DFT results

Compound, Symmetry, System, Theory, Remark, Result
W-Ru-Cu compound WRuCu2, Ama2, -, vdW-DF-cx, doubtful, N(E) within ~0.2 eV of E_F 0.663 states/eV per atom
magnesium platinum silicide (MgPtSi), P4/nmm, -, M06-SX, -, N(E) within ~0.2 eV of E_F 0.339 states/eV per atom
PtPd3, Pm-3m, on the lattice of PtNi3, rSCAN, -, N(E) within ~0.2 eV of E_F 1.344 states/eV per atom; avg. Fermi velocity v_F 3.811 10⁵ m/s
barium lanthanum zirconium oxide (Ba2LaZrO6), C2/m, at 12 GPa, hybrid DFT (HSE06), -, N(E) within ~0.2 eV of E_F 0.646 states/eV per atom
Y-Au-Ga compound Y3Au2Ga, P4/mmm, "+1.5% uniaxial strain along [100], other dimensions held", DFT (r2SCAN), -, N(E) within ~0.2 eV of E_F 0.529 states/eV per atom; strain energy 2.107 meV atom⁻¹; uniaxial normal stress (compression negative) 1.716 GPa
indium selenide (In3Se), R-3m, -, OFR2, -, N(E) within ~0.2 eV of E_F 0.371 states/eV per atom; avg. Fermi velocity v_F 8.786 10⁵ m/s
indium(I) sulfide (In2S), R-3m, -, r²SCAN+SOC, -, N(E) within ~0.2 eV of E_F 0.304 states/eV per atom
Ag2InAuSn2, P-4m2, -, DFT (r2SCAN), -, N(E) within ~0.2 eV of E_F 0.361 states/eV per atom
Nb-Au compound NbAu2, I4/mmm, -, DFT-LDA, -, N(E) within ~0.2 eV of E_F 0.714 states/eV per atom; avg. Fermi velocity v_F 3.488 10⁵ m/s
AlZrSiN, P63mc, -, SCAN+rVV10, -, N(E) within ~0.2 eV of E_F 0.557 states/eV per atom
Hf-V-Al compound HfVAl6, P4/mmm, -, r²SCAN+SOC, -, N(E) within ~0.2 eV of E_F 0.272 states/eV per atom
Hf-Ag compound HfAg5, P4/mmm, "+2% biaxial strain in the (001) plane, other dimensions held", mBEEF, -, N(E) within ~0.2 eV of E_F 0.550 states/eV per atom; strain energy 8.674 meV atom⁻¹; avg. in-plane stress (+ = tension) 3.625 GPa
NbBSe, R-3m, -, SCAN+rVV10, -, N(E) within ~0.2 eV of E_F 0.203 states/eV per atom
Ag-Ir-Cu compound AgIr2Cu, P4/mmm, on the lattice of RuIr2Cu, OFR2, -, N(E) within ~0.2 eV of E_F 1.514 states/eV per atom; avg. Fermi velocity v_F 3.092 10⁵ m/s
YScAsTe, R3m, -, OFR2, -, N(E) within ~0.2 eV of E_F 0.537 states/eV per atom; avg. Fermi velocity v_F 3.527 10⁵ m/s
Mo-Cu-Al compound MoCuAl4, R-3m, -, hybrid DFT (HSE06), -, N(E) within ~0.2 eV of E_F 0.373 states/eV per atom
rutile NbO2, P42/mnm, -, AM05, -, N(E) within ~0.2 eV of E_F 0.496 states/eV per atom
Ti4RuPd, P4/mmm, -2% biaxial strain in the (001) plane, DFT (PBEsol), "doubtful: the average over energy may be far from the value at the Fermi level itself, and can even change the other way", N(E) within ~0.2 eV of E_F 0.702 states/eV per atom
Ba2Ni3, P-3m1, -, MS2, doubtful, N(E) within ~0.2 eV of E_F 0.894 states/eV per atom
NbRuSi, P-6m2, on the lattice of NbRuGe, SCAN, -, N(E) within ~0.2 eV of E_F 0.488 states/eV per atom; avg. Fermi velocity v_F 5.697 10⁵ m/s
Sr-Pb-Bi compound SrPb2Bi, P4/mmm, +0.8% biaxial strain in the (110) plane, LDA (VWN), doubtful, N(E) within ~0.2 eV of E_F 0.566 states/eV per atom
platinum zinc nitride (Pt6Zn2N), Fm-3m, -, r²SCAN+rVV10, -, N(E) within ~0.2 eV of E_F 0.547 states/eV per atom
Pd-Fe-Zn compound Pd3FeZn2, P4/mmm, -, r²SCAN+SOC, -, N(E) within ~0.2 eV of E_F 0.467 states/eV per atom; maximum spin magnetic moment on a single atom 3.334 μB; largest orbital moment magnitude on any atom 0.071 μB
HfW2C2, Immm, on the lattice of TiW2C2, HSE12s+SOC, -, N(E) within ~0.2 eV of E_F 0.328 states/eV per atom
Ag-Zr-Zn compound AgZrZn2, Amm2, -, DFT (r2SCAN), -, "N(E) within ~0.2 eV of E_F 0.477 states/eV per atom; avg. Fermi velocity v_F 5.160 10⁵ m/s; polarization-averaged intraband plasma energy 4.599 eV; bulk resistivity × MFP, directional mean 13.19 10⁻¹⁶ Ω m²"
zirconium gallium carbide (Zr2GaC), R3m, -, rMS-RPBEl, -, N(E) within ~0.2 eV of E_F 0.332 states/eV per atom; avg. Fermi velocity v_F 5.025 10⁵ m/s
Pt-Co-Al compound Pt2CoAl3, P4/mmm, "+1.5% uniaxial strain along [110], other dimensions held", DFT (r2SCAN), -, N(E) within ~0.2 eV of E_F 0.518 states/eV per atom; strain energy 2.796 meV atom⁻¹; uniaxial normal stress (compression negative) 4.362 GPa
Ni-Ta compound NiTa7, P4/mmm, -, r²SCAN+rVV10, -, N(E) within ~0.2 eV of E_F 0.664 states/eV per atom
W-Ru compound W2Ru, P4/mmm, on the lattice of Ta2Ru, WC, -, N(E) within ~0.2 eV of E_F 1.417 states/eV per atom
ordered GeS0.5Se0.5Te, Pm, -, rSCAN, -, N(E) within ~0.2 eV of E_F 0.055 states/eV per atom
barium copper aluminum silicide (BaCuAlSi2), I-4m2, -, DFT (r2SCAN), -, N(E) within ~0.2 eV of E_F 0.205 states/eV per atom
Ba2N2Cl, C2/c, -, DFT (PBEsol), -, N(E) within ~0.2 eV of E_F 0.444 states/eV per atom